F on O's site in amorphous In-Ga-Zn oxide (In:Ga:Zn = 1:3:6), at an O site originally bonded to Ga at 1.93 Å, Zn at 1.96 Å, Zn at 1.99 Å, Zn at 2.05 Å by HISS (remark: a learned potential made the glass; not checked against measurements; one site in one model; includes a lasting rearrangement of the glass) → Fermi level, counted upwards from the conduction band minimum, at which the ion takes two electrons and parts into a neutral O vacancy and a distant ion (charge +1) 0.30 eV
wurtzite AlN (P63mc), O on N's site next to Sc on Al's site, charge 0, spin 1/2, about C1 symmetry, nucleus: Al with 4 N at 1.87 to 1.90 Å, 5.28 Å from the atom with the most spin by r2SCAN on HSE06 geometries → quadrupole coupling constant C_Q(²⁷Al) 1.94 MHz, net spin within the atom's Voronoi cell 0.011 electrons
clean Cu(111) surface, C atom (in CH3Cd; bonded to 3 H and Cd) of reacted CdMe2 (split into CH3Cd (on Cu) and CH3 (on Cu)), surface coverage 1.14 nm⁻² by r2SCAN ΔSCF on r2SCAN+rVV10 geometries (remark: not checked against measurements; other products may be lower; the hole is probably overscreened in this small cell; a charge-transfer final state, so the main line may lie higher) → core-level C 1s binding-energy shift (relative to C bonded to 3 H and Cd in gaseous CdMe2, after adding the adsorbate-free surface's work function) -1.41 eV, final-state (screening) part of the C 1s shift (relative to C bonded to 3 H and Cd in gaseous CdMe2, after adding the adsorbate-free surface's work function) -2.05 eV
baddeleyite-type HfO2, Os at the Hf position, charge -3, spin 1/2, about C1 symmetry, nucleus: O with 1 Os at 2.01 Å and 3 Hf at 2.07 to 2.22 Å, 2.01 Å from the atom with the most spin by r2SCAN on HSE06 geometries (remark: this charge is never the stable one) → net spin within the atom's Voronoi cell 0.061 electrons